* a-InGaZnO4 (low density, 5.53 g/cc), Ga atom (with a share of the trapped electrons; neighbours O at 1.87, 1.88 and 1.92 Å; nearest metal Ga at 2.40 Å; 4.55 Å from the defect) at an O vacancy holding one H (charge -1; as H on metal; the missing O was bonded to 1 In and 2 Ga; nearest metals Ga at 1.6 Å, In at 2.1 Å, Ga at 2.5 Å, Zn at 3.4 Å and In at 3.5 Å): LAK ΔSCF on r²SCAN geometries (remark: not checked against measurements; a learned potential made the glass; metals trap two of the electrons, and in HSE06 such forms are almost never as stable as charge +1; includes a lasting rearrangement of the glass; without the cell's charged background, about 0.2 eV higher per unit of positive charge) Ga 2p BE shift vs. mean Ga BE of the defect-free film -0.38 eV